Computed values

r2SCAN predicts that a (100)-oriented surface of Cs₂TlSb (cesium thallium antimonide) (Imm2, no. 44) (9.2-Å-thick slab) has a ⟨dNN⟩ of 3.318 Å, a geometric slab thickness excluding atomic radii of 9.521 Å and a minimum interatomic distance of 2.783 Å. HSE06 gives the (11-20) surface of CsRbZn2P2 (P-3m1) (10.2 Å film) a ⟨dNN⟩ of 2.672 Å, a geometric slab thickness excluding atomic radii of 9.651 Å and a minimum interatomic distance of 2.206 Å. PBEsol gives a (001)-oriented surface of LiCaBi intermetallic (Pnma, no. 62) (12.6-Å-thick slab) a ⟨dNN⟩ of 2.923 Å, a geometric slab thickness excluding atomic radii of 11.17 Å and a minimum interatomic distance of 2.765 Å. r2SCAN predicts that the (100) surface of In2GaTe3 (C2/m) (6.4 Å film) has a ⟨dNN⟩ of 2.911 Å, a geometric slab thickness excluding atomic radii of 4.615 Å and a minimum interatomic distance of 2.780 Å. HSE06 gives As4 B1 Ga2 In1(010) (Cm, no. 8) (7.8-Å-thick slab) a ⟨dNN⟩ of 2.274 Å, a geometric slab thickness excluding atomic radii of 6.831 Å and a minimum interatomic distance of 2.045 Å. r2SCAN predicts that As1 C1 Sc3(100) (Cmcm, no. 63) (7.1-Å-thick slab) has a ⟨dNN⟩ of 2.279 Å, a geometric slab thickness excluding atomic radii of 5.372 Å and a minimum interatomic distance of 2.117 Å. HSE06 gives a (010)-oriented surface of Ba₅Bi₂O₂ (barium bismuth oxide) (C2/m, no. 12) (11.1-Å-thick slab) a ⟨dNN⟩ of 2.698 Å, a geometric slab thickness excluding atomic radii of 8.870 Å and a minimum interatomic distance of 2.383 Å. r2SCAN gives ordered Cd₀.₈Hg₀.₂O(001) (I4/m, no. 87) (7.1-Å-thick slab) a ⟨dNN⟩ of 2.342 Å, a geometric slab thickness excluding atomic radii of 4.910 Å and a minimum interatomic distance of 2.319 Å. r2SCAN predicts that a (11-20)-oriented surface of CaHgO₂ (calcium mercury oxide) (P6₃/mmc, no. 194) (5.3-Å-thick slab) has a ⟨dNN⟩ of 2.036 Å, a geometric slab thickness excluding atomic radii of 3.450 Å and a minimum interatomic distance of 1.959 Å. HSE06 gives ordered CaS₀.₈Se₀.₂(010) (C2/m, no. 12) (4.0-Å-thick slab) a ⟨dNN⟩ of 2.661 Å, a geometric slab thickness excluding atomic radii of 2.612 Å and a minimum interatomic distance of 2.642 Å. PBEsol gives a (101)-oriented surface of BaGd₂PdO₅ (barium gadolinium palladium oxide) (P4/mbm, no. 127) (6.5-Å-thick slab) a ⟨dNN⟩ of 2.148 Å, a geometric slab thickness excluding atomic radii of 5.590 Å and a minimum interatomic distance of 1.912 Å. PBEsol gives a (11-20) film of Sc4Pt2CuZn (about 9 Å thick ({110} on the underlying cubic axes), with Ni for the outermost Cu) a ⟨dNN⟩ of 2.659 Å, a separation of the outermost nuclei along the surface normal of 7.096 Å and a distance from a substituent to the closest unsubstituted atom of the slab of 2.537 Å. PBEsol gives a (001)-oriented surface of CaAuBiSe₃ (calcium gold bismuth selenide) (P2₁/m, no. 11) (9.5-Å-thick slab) a ⟨dNN⟩ of 2.757 Å, a geometric slab thickness excluding atomic radii of 6.884 Å and a minimum interatomic distance of 2.575 Å. r2SCAN gives ordered Sr₀.₅Ca₂.₅Zn₂(101) (P4/mmm, no. 123) (10.8-Å-thick slab) a ⟨dNN⟩ of 3.088 Å, a geometric slab thickness excluding atomic radii of 9.933 Å and a minimum interatomic distance of 2.584 Å. r2SCAN predicts that the (001) surface of K2TlVSe4 (I-42m) (7.6 Å film) has a ⟨dNN⟩ of 2.595 Å, a geometric slab thickness excluding atomic radii of 6.812 Å and a minimum interatomic distance of 2.233 Å. r2SCAN predicts that a (110)-oriented surface of Fe₂Al intermetallic (I4₁/amd, no. 141) (5.0-Å-thick slab) has a ⟨dNN⟩ of 2.442 Å, a geometric slab thickness excluding atomic radii of 4.157 Å and a minimum interatomic distance of 2.313 Å. r2SCAN predicts that a (11-20)-oriented surface of BaSrPtGe (barium strontium platinum germanide) (R3m, no. 160) (11.0-Å-thick slab) has a ⟨dNN⟩ of 2.817 Å, a geometric slab thickness excluding atomic radii of 9.447 Å and a minimum interatomic distance of 2.460 Å. r2SCAN gives a (110)-oriented surface of Ti₄NiZn intermetallic (P4/mmm, no. 123) (8.4-Å-thick slab) a ⟨dNN⟩ of 2.597 Å, a geometric slab thickness excluding atomic radii of 6.263 Å and a minimum interatomic distance of 2.450 Å. r2SCAN gives a (010)-oriented surface of SrZrPdTe₃ (strontium zirconium palladium telluride) (P2₁/m, no. 11) (4.1-Å-thick slab) a ⟨dNN⟩ of 2.769 Å, a geometric slab thickness excluding atomic radii of 3.958 Å and a minimum interatomic distance of 2.657 Å. HSE06 gives a (010)-oriented surface of AgCdAlTe₃ (silver cadmium aluminum telluride) (Cm, no. 8) (4.4-Å-thick slab) a ⟨dNN⟩ of 2.617 Å, a geometric slab thickness excluding atomic radii of 2.924 Å and a minimum interatomic distance of 2.535 Å. PBEsol predicts that a (10-10) slab of La₂Pd₆Al intermetallic (~10 Å thick, indexed on the ordered crystal's axes, outermost La replaced by Ce) has a ⟨dNN⟩ of 2.547 Å, a separation of the outermost nuclei along the surface normal of 7.979 Å and a distance from a substituent to the closest unsubstituted atom of the slab of 2.798 Å. r2SCAN predicts that a (11-20)-oriented surface of Hf₂ZrNbN₄ (hafnium zirconium niobium nitride) (R-3m, no. 166) (4.7-Å-thick slab) has a ⟨dNN⟩ of 2.176 Å, a geometric slab thickness excluding atomic radii of 3.099 Å and a minimum interatomic distance of 2.130 Å. r2SCAN gives cubic Zr₂C(001) (Fd-3m, no. 227) (9.3-Å-thick slab) a ⟨dNN⟩ of 2.266 Å, a geometric slab thickness excluding atomic radii of 7.128 Å and a minimum interatomic distance of 2.247 Å. r2SCAN gives In1 S1 Se1 Zr1(11-20) (R3m, no. 160) (5.4-Å-thick slab) a ⟨dNN⟩ of 2.592 Å, a geometric slab thickness excluding atomic radii of 4.159 Å and a minimum interatomic distance of 2.469 Å. r2SCAN predicts that a (11-20)-oriented surface of Pt₂CuIn₄ intermetallic (R-3m, no. 166) (4.3-Å-thick slab) has a ⟨dNN⟩ of 2.651 Å, a geometric slab thickness excluding atomic radii of 2.445 Å and a minimum interatomic distance of 2.610 Å. r2SCAN gives the (001) surface of Ba2Mg2ScBi4 (C2/m) (21.6 Å film) a ⟨dNN⟩ of 3.040 Å, a geometric slab thickness excluding atomic radii of 19.99 Å and a minimum interatomic distance of 2.836 Å. r²SCAN+D3(BJ) predicts that an atomically thin sheet of HfZrNbS₆ (hafnium zirconium niobium sulfide) (P312, no. 149) (2-layer) has a ⟨dNN⟩ of 2.500 Å, a separation of the outermost nuclei along the surface normal of 8.823 Å and an avg. interlayer spacing of 5.869 Å. r2SCAN gives a (110)-oriented surface of Sc₄RuAg₃ intermetallic (P4/mmm, no. 123) (4.6-Å-thick slab) a ⟨dNN⟩ of 2.705 Å, a geometric slab thickness excluding atomic radii of 2.389 Å and a minimum interatomic distance of 2.566 Å. r2SCAN gives a (100)-oriented surface of BaSr₂RhO₅ (barium strontium rhodium oxide) (Immm, no. 71) (7.6-Å-thick slab) a ⟨dNN⟩ of 2.170 Å, a geometric slab thickness excluding atomic radii of 6.397 Å and a minimum interatomic distance of 1.894 Å. r2SCAN gives a (100)-oriented surface of TiMoN (titanium molybdenum nitride) (P4/nmm, no. 129) (6.1-Å-thick slab) a ⟨dNN⟩ of 2.015 Å, a geometric slab thickness excluding atomic radii of 4.489 Å and a minimum interatomic distance of 1.923 Å. r2SCAN gives a (101)-oriented surface of RhNi₂Al₃ intermetallic (P4/mmm, no. 123) (13.8-Å-thick slab) a ⟨dNN⟩ of 2.461 Å, a geometric slab thickness excluding atomic radii of 12.66 Å and a minimum interatomic distance of 2.352 Å. r2SCAN gives the (101) surface of Zr5Ag (P4/mmm) (6.1 Å film) a ⟨dNN⟩ of 2.987 Å, a geometric slab thickness excluding atomic radii of 4.891 Å and a minimum interatomic distance of 2.891 Å.